{"formula": "CuCo₂O₄H", "sg": "P321, #150", "xc": "r2SCAN+U", "shear modulus [GPa]": 72, "elastic modulus (E) [GPa]": 192}
{"formula": "Ta₅S", "sg": "P4/nmm, #129", "xc": "r2SCAN+rVV10", "shear modulus [GPa]": 70, "elastic modulus (E) [GPa]": 177}
{"formula": "ZnAl₂Te₂Se₂", "sg": "C2, #5", "xc": "r2SCAN+rVV10", "shear modulus [GPa]": 25, "elastic modulus (E) [GPa]": 62}
{"formula": "MnO2", "sg": "I4/m", "xc": "r2SCAN+U", "shear modulus [GPa]": 51, "elastic modulus (E) [GPa]": 136}
{"formula": "AlSnF7", "sg": "Imma", "xc": "DFT-r2SCAN", "shear modulus [GPa]": 27, "elastic modulus (E) [GPa]": 66}
{"formula": "La₃MnSi₅", "sg": "P6̄2m, #189", "xc": "DFT-r2SCAN", "shear modulus [GPa]": 62, "elastic modulus (E) [GPa]": 150}
{"formula": "IrPd4In5", "sg": "Cmmm", "xc": "DFT-r2SCAN", "shear modulus [GPa]": 27, "elastic modulus (E) [GPa]": 75}
{"formula": "Ho₂Mn₂O₇", "sg": "Imm2, #44", "xc": "r2SCAN+U", "shear modulus [GPa]": 102, "elastic modulus (E) [GPa]": 260}
{"formula": "PrWN₃", "sg": "R3c, #161", "xc": "DFT-r2SCAN", "shear modulus [GPa]": 61, "elastic modulus (E) [GPa]": 165}
{"formula": "BaW₆N₉", "sg": "P6̄2m, #189", "xc": "DFT-r2SCAN", "shear modulus [GPa]": 92, "elastic modulus (E) [GPa]": 235}
{"formula": "Ce₃Zr₉C₈N₄", "sg": "Pmm2, #25", "xc": "DFT-r2SCAN", "shear modulus [GPa]": 137, "elastic modulus (E) [GPa]": 334}
{"formula": "MgCuP", "sg": "P6̄2m, #189", "xc": "DFT-PBEsol", "shear modulus [GPa]": 53, "elastic modulus (E) [GPa]": 137}